Computed values

## Mg2MnVO6 (P1)
r2SCAN+U results
V–O nearest-neighbor distance: 1.77 Å
Mn–O nearest-neighbor distance: 1.85 Å
Mg–O nearest-neighbor distance: 2.00 Å

## AsOF (Pna21)
r2SCAN+rVV10 results
As–F nearest-neighbor distance: 1.77 Å
As–O nearest-neighbor distance: 1.78 Å